DFT results

Within r2SCAN+U, with HSE06's ε∞, CaNdNiTaO6 in No. 4 is found to have a static dielectric constant κ of 18.8.
Within r2SCANh, Sr3WO6 in R-3 is found to have a static dielectric constant κ of 12.8.
Experimentally, Zr3N4 (amorphous) has a static permittivity of 36 (film, grown by atomic layer deposition). spinel Zr3N4 was studied in DFT (r2SCAN), where its static dielectric constant κ equals 88.4.
Experimentally, Sr3Ga3TaSi2O14 (P321) has a static permittivity of 11.8 (langasite type, single crystal, along a, 298 K). Within hybrid DFT (HSE06), langasite-type Sr3Ga3TaSi2O14 is found to have a static dielectric constant κ of 13.4.
As measured, Ca(Er0.5Ta0.5)O3 (alloy, perovskite, P21/c) has a static permittivity of 26 (ceramic, microwave frequency). Ca2ErTaO6 in No. 14 was studied in DFT (r2SCAN), where its static dielectric constant κ equals 29.6.
Within DFT (r2SCAN), M-fergusonite SmTaO4 is found to have a static dielectric constant κ of 19.1.
BaBi6O4(PO4)4 in P-1 was studied in hybrid DFT (HSE06), where its static dielectric constant κ equals 33.1.
Within DFT (r2SCAN), NdHfGeTaO8 in C2 is found to have a static dielectric constant κ of 17.8.